Formula; Symmetry; Case; Theory; Result
Mo2Co; I4/mcm; -; SevenNet-0 (machine-learned potential); "elastic constant C44 34.86 GPa; Poisson's ratio (Hill average) 0.424; longitudinal speed of sound in a polycrystal 5.346 km/s; transverse speed of sound in a polycrystal 1.946 km/s; elastic Debye temperature 271.6 K"
niobium disulfide; P-6m2, hexagonal; P = 4 GPa; TM; "density of states within about 0.2 eV of the Fermi level 0.892 states/eV per atom; mean Fermi velocity 2.587 10⁵ m/s"